Simulation summary

monoclinic IrAg2In3 [P2/m] | PBEsol+SOC | density of states within about 0.2 eV of the Fermi level: 0.442 states/eV per atom
MoPd3 [I4/mmm] | DFT (LDA) | density of states within about 0.2 eV of the Fermi level: 0.764 states/eV per atom | mean Fermi velocity: 3.768 10⁵ m/s
tetragonal NbNi [P4/mmm] | DFT (LDA) | density of states within about 0.2 eV of the Fermi level: 0.935 states/eV per atom | mean Fermi velocity: 4.316 10⁵ m/s
orthorhombic La2Ir2Ni [Immm], +3% biaxial strain in the (001) plane | DFT (LDA) | density of states within about 0.2 eV of the Fermi level: 0.525 states/eV per atom
tetragonal VTa [P4/nmm], on the lattice of VW | revTPSS | density of states within about 0.2 eV of the Fermi level: 1.387 states/eV per atom | mean Fermi velocity: 4.308 10⁵ m/s
rhombohedral Au2In2BiSb [R3m] | hybrid DFT (HSE06) | density of states within about 0.2 eV of the Fermi level: 0.345 states/eV per atom
tetragonal Zr2Ag3 [P4/nmm] | mBEEF | density of states within about 0.2 eV of the Fermi level: 0.594 states/eV per atom
rhombohedral Ta2CoAl3 [R-3m], +1% uniaxial strain along [11-20], other dimensions held | r2SCAN+rVV10 | density of states within about 0.2 eV of the Fermi level: 0.749 states/eV per atom | energy relative to the unstrained cell: 1.533 meV/atom | uniaxial stress, positive in tension: 3.321 GPa